DFT results

rhombohedral InSc₃O₆ [R3̄, no. 148] by PBEsol => birefringence (extraordinary less ordinary index) -0.131
cubic tricopper arsenide [Pm3̄m, no. 221] by r²SCAN+D3(BJ) => birefringence (extraordinary less ordinary index) 0.000
cubic Cd₄Se₃O [P4̄3m, no. 215] by AK13 => birefringence (extraordinary less ordinary index) 0.000
rhombohedral Sr₃VBiO₈ [R3m, no. 160] by PBEsol (remark: doubtful: two programs disagree under PBEsol) => birefringence (extraordinary less ordinary index) -0.057
tetragonal Al₅P₂AsN₂ [I4̄m2, no. 119], at 1.5 GPa by PBEsol (remark: doubtful: two programs disagree under PBEsol) => birefringence (extraordinary less ordinary index) 0.070
rhombohedral gallium oxide [R3̄, no. 148], at 9 GPa by PBEsol (remark: doubtful: two programs disagree under PBEsol) => birefringence (extraordinary less ordinary index) -0.096
trigonal YAgS₂ [P3m1, no. 156] by PBEsol (remark: doubtful: two programs disagree under PBEsol) => birefringence (extraordinary less ordinary index) -0.027
Li2TlI3 [P-4m2] by PBEsol (remark: doubtful: two programs disagree under PBEsol) => birefringence (extraordinary less ordinary index) -0.094
rhombohedral LaAlIn₂O₆ [R3̄, no. 148] by PBEsol (remark: doubtful: two programs disagree under PBEsol) => birefringence (extraordinary less ordinary index) -0.039
cubic Ca₄Te₃O [Pm3̄m, no. 221] by SOGGA => birefringence (extraordinary less ordinary index) 0.000
rhombohedral potassium hexafluoroaurate [R3̄m, no. 166] by r2SCAN (remark: doubtful: two programs disagree under PBEsol) => birefringence (extraordinary less ordinary index) 0.056
cubic Ba₂ZrPdO₆ [Fm3̄m, no. 225] by LDA => birefringence (extraordinary less ordinary index) 0.000